Calculated properties

- Ta6O in C2/m, at 20 GPa: HSE06 average DOS within approximately ±0.2 eV of the Fermi level 0.387 states/eV per atom
- Zr2Sn in I4/mmm, at the lattice parameters of Ta2Sn: mBEEF average DOS within approximately ±0.2 eV of the Fermi level 0.684 states/eV per atom, average Fermi velocity 3.673 10⁵ m/s
- SnSeTe in P3m1: vdW-DF-cx average DOS within approximately ±0.2 eV of the Fermi level 0.586 states/eV per atom, average Fermi velocity 6.852 10⁵ m/s
- SrAuCuSi2 in I-4m2, uniaxial strain ε = -0.8% along [001]: MS0 average DOS within approximately ±0.2 eV of the Fermi level 0.300 states/eV per atom, E(ε) − E(0) 0.571 meV atom⁻¹, uniaxial normal stress (compression negative) -1.291 GPa
- Ca3AuAl3Si2 in P-62m: HSEsol+SOC (remark: doubtful) average DOS within approximately ±0.2 eV of the Fermi level 0.108 states/eV per atom
- Au2Cu2SnIn in I4mm: PBEsol+D3(BJ) average DOS within approximately ±0.2 eV of the Fermi level 0.294 states/eV per atom
- HfPtPdCu in I-4m2, (001) plane strained biaxially by +2.4%, remaining dimensions unchanged: HSE06 average DOS within approximately ±0.2 eV of the Fermi level 0.326 states/eV per atom, average Fermi velocity 6.414 10⁵ m/s, E(ε) − E(0) 20.46 meV atom⁻¹, mean in-plane normal stress in the tension-positive convention 8.329 GPa
- W2SiGe in Pmmm: BEEF-vdW average DOS within approximately ±0.2 eV of the Fermi level 0.692 states/eV per atom, average Fermi velocity 6.310 10⁵ m/s, directionally averaged bare plasma frequency 7.919 eV, ρ × λ (directional average) 6.001 10⁻¹⁶ Ω m²
- AuCu in Pmma: r²SCAN average DOS within approximately ±0.2 eV of the Fermi level 0.268 states/eV per atom, average Fermi velocity 10.86 10⁵ m/s, ΔE relative to I41/amd -17.02 meV atom⁻¹
- Sc2PdGa3 in P3m1: HISS average DOS within approximately ±0.2 eV of the Fermi level 0.344 states/eV per atom
- TaZrC in P3m1, at the lattice parameters of HfZrC: LDA average DOS within approximately ±0.2 eV of the Fermi level 1.137 states/eV per atom, average Fermi velocity 2.398 10⁵ m/s
- MgAl in P4/mmm: rSCAN average DOS within approximately ±0.2 eV of the Fermi level 0.372 states/eV per atom, average Fermi velocity 12.22 10⁵ m/s
- Mg2AuIn in P4/mmm: mBEEF average DOS within approximately ±0.2 eV of the Fermi level 0.304 states/eV per atom, average Fermi velocity 12.51 10⁵ m/s
- 2H-NbS2 in P63/mmc, uniaxial strain ε = +2% along [11-20]: revTPSS average DOS within approximately ±0.2 eV of the Fermi level 0.916 states/eV per atom
- MgMnPt4Au2N2 in I4/mmm: AM05 (remark: not the ground state) average DOS within approximately ±0.2 eV of the Fermi level 0.398 states/eV per atom, spin polarization near E_F -2.69 %, maximum site-projected spin moment 3.345 μB
- MgScTi in P4/nmm: LDA average DOS within approximately ±0.2 eV of the Fermi level 1.279 states/eV per atom
- V3Mo2 in R-3m, under 6 GPa: SCAN average DOS within approximately ±0.2 eV of the Fermi level 0.774 states/eV per atom
- WRu3 in P63/mmc: HISS average DOS within approximately ±0.2 eV of the Fermi level 0.834 states/eV per atom
- Hg2GeSiBi4 in I-4: AM05 average DOS within approximately ±0.2 eV of the Fermi level 0.179 states/eV per atom
- Au2SnSb2 in R-3m: PBEsol average DOS within approximately ±0.2 eV of the Fermi level 0.493 states/eV per atom, G_H 19.92 GPa, Young's modulus E in the Hill approximation 55.46 GPa, C11 117.8 GPa, C12 66.08 GPa, C13 77.01 GPa
- GaB4P4Sb in Imm2: LDA average DOS within approximately ±0.2 eV of the Fermi level 0.037 states/eV per atom
- VCrIr3Co3 in P-6m2: PBEsol+SOC (remark: doubtful: the run may have ended in a false, metastable or unconverged electronic or spin state) average DOS within approximately ±0.2 eV of the Fermi level 0.977 states/eV per atom, maximum site-projected spin moment 0.163 μB, maximum on-site orbital magnetic moment (absolute value) 0.003 μB
- CeFeGe3 in I4mm, at 7.5 GPa: r²SCAN (remark: doubtful: the average over energy may be far from the value at the Fermi level itself, and can even change the other way) average DOS within approximately ±0.2 eV of the Fermi level 0.731 states/eV per atom
- Au3Sb in I4/mmm: HSE06 average DOS within approximately ±0.2 eV of the Fermi level 0.314 states/eV per atom, average Fermi velocity 9.914 10⁵ m/s
- Ca2PbSb2 in Immm: r²SCAN average DOS within approximately ±0.2 eV of the Fermi level 0.322 states/eV per atom
- NbRuIrMo in Pmmm, on the lattice of NbRuIrCo: HSE06 average DOS within approximately ±0.2 eV of the Fermi level 0.744 states/eV per atom, average Fermi velocity 6.585 10⁵ m/s
- InSn in P4/mmm: PBEsol average DOS within approximately ±0.2 eV of the Fermi level 0.501 states/eV per atom, average Fermi velocity 11.55 10⁵ m/s
- TiZrTaSe6 in P3m1, (0001) plane strained biaxially by +1.5%: LDA (VWN) average DOS within approximately ±0.2 eV of the Fermi level 0.420 states/eV per atom
- TiSe2 in R3m: GFN1-xTB (tight binding) (remark: doubtful: it relaxed to a cell whose proportions differ from the given one's by over 8%) average DOS within approximately ±0.2 eV of the Fermi level 1.720 states/eV per atom, average Fermi velocity 0.596 10⁵ m/s
- Ni3Sn in P63/mmc: WC average DOS within approximately ±0.2 eV of the Fermi level 0.607 states/eV per atom
- MoRu in Pm-3m, at the lattice parameters of VRu: HSE06 average DOS within approximately ±0.2 eV of the Fermi level 1.167 states/eV per atom, average Fermi velocity 6.601 10⁵ m/s
- ZrWN in Imma: BEEF-vdW average DOS within approximately ±0.2 eV of the Fermi level 0.439 states/eV per atom